M06 gives tetragonal Ca5Se4Te (space group I4/m) (-2% isotropic strain within the (001) plane) a calculated band-gap energy of 3.6 eV.

DFT-PBEsol predicts that Au2TiF6 (space group P-31m) (remark: without LO-TO splitting) has a top zone-centre optical mode of 584 cm-1.

DFT-HSE06 predicts that monoclinic InGaSSe2 (space group Cc) (-1% isotropic strain within the (010) plane) has a calculated minimum vertical band gap of 2.123 eV.

DFT-PBEsol predicts that trigonal BaMgPd2Zn2 (space group P-3m1) has a lowest zone-center optical phonon frequency (negative if imaginary) of 61.86 cm-1.